## cesium palladium fluoride Cs₂PdF₆ in Fm-3m, no. 225
SCAN+rVV10 results
me*: 2.86 mₑ

## MgIrRuNiC in Pmmm
DFT (LDA) results
B0: 243 GPa

## Y₂AsSb in P3m1, no. 156
DFT-PBEsol results
mean atomic volume: 26.6 Å³/atom

## intermetallic RhSn₂ in Fm-3m, no. 225
DFT (LDA) results
electronic density of states near the Fermi level (within about 0.2 eV): 0.390 states/eV per atom
average Fermi velocity: 8.205 10⁵ m/s
VRH shear modulus G: 34.29 GPa
Young's modulus E in the Hill approximation: 94.08 GPa
elastic stiffness coefficient c11: 172.3 GPa
elastic stiffness coefficient c12: 97.49 GPa

## intermetallic WMo in Cmm2, no. 35, +1% biaxial strain parallel to (001)
r²SCAN+rVV10 results
electronic density of states near the Fermi level (within about 0.2 eV): 0.504 states/eV per atom

## intermetallic YMnNi₄ in F-43m, no. 216
r²SCAN+SOC results
computed E_gap: 0.00 eV

## Ir₃CoLa₂B₄C₂ in P4₂/mcm, no. 132
DFT-r2SCAN results
mean atomic volume: 12.8 Å³/atom

## intermetallic Hf₃Zr₂TiAg₆ in Cmm2, no. 35
DFT-r2SCAN results
cell length a: 4.836 Å
lattice parameter b: 14.50 Å
c lattice constant: 6.555 Å
density: 10.21 g/cm^3
mean nearest-neighbour (NN) spacing: 2.855 Å

## W2Mo in Cmcm
MS-B86bl results
electronic density of states near the Fermi level (within about 0.2 eV): 0.489 states/eV per atom

## intermetallic YAu₄Li₂ in I4/mmm, no. 139
DFT-PBEsol results
ΔHf: -0.66 eV per atom

## Al₃BP₄ in Amm2, no. 38
SCAN+rVV10 results
computed direct gap Eg,dir: 1.303 eV

## GaLuH₄F₂ in I4/mmm, no. 139
HSE12s results
computed E_gap: 3.43 eV

## intermetallic Sr₂AgAuBi₂ in P-4m2, no. 115
r²SCAN+D3(BJ) results
computed E_gap: 0.00 eV

## yttrium aluminum chloride YAlCl₆ in C2, no. 5, +1% biaxial strain parallel to (001)
PET-OMat-S+D3(BJ) (machine-learned potential) results
mean atomic volume: 26.4 Å³/atom

## CaBaNH in P6₃mc, no. 186, -1.2% uniaxial deformation along [0001]
DFT-r2SCAN results
me*: 2.54 mₑ

## Mo₂Sr₂NO₅ in P4/mmm, no. 123
DFT-r2SCAN results
cell length a: 3.959 Å
c lattice constant: 7.966 Å
density: 6.134 g/cm^3
mean nearest-neighbour (NN) spacing: 2.132 Å

## C₂H₈ClNOGe in P-1, no. 2
G0W0+BSE results
binding energy Eb of the lowest-energy direct exciton: 1.601 eV
E_opt (first bright exciton): 5.368 eV
real part of the complex refractive index at 589 nm with excitonic effects: 1.642

## Ca2Pb4Se3S3 in P2/m
DFT (LDA) results
hole effective mass mh* harmonically averaged over directions: 0.209 mₑ
VRH shear modulus G: 35.51 GPa
Young's modulus E in the Hill approximation: 89.41 GPa
isotropic Poisson ratio (VRH): 0.259
vL (polycrystal): 3.999 km/s

## Ti3Ru in Pm-3n
DFT (LDA) results
lowest Γ-point phonon frequency excluding acoustic modes (imaginary reported as negative): 70.70 cm-1

## Pt5Si2 in C2/c
optPBE-vdW results
ΔHf: -0.46 eV per atom

## intermetallic Au₅Al in P4/mmm, no. 123
DFT-PBEsol results
computed E_gap: 0.00 eV

## lead tin mercury sulfide Pb₂Sn₂HgS₅ in Cm, no. 8, ordered, space group Cm, 38% unlike pairs
DFT-PBEsol results
mean atomic volume: 24.5 Å³/atom

## Ga₂S₂Te in I4₁md, no. 109, -0.5% uniaxial deformation along [100]
SevenNet-l3i5 (machine-learned potential) results
strain energy: 0.087 meV per atom
applied uniaxial stress (σ > 0 for tension): -0.204 GPa

## In3Ga2AlP6 in Pm, at 1.5 GPa
DFT-r2SCAN results
hole effective mass mh* harmonically averaged over directions: 0.264 mₑ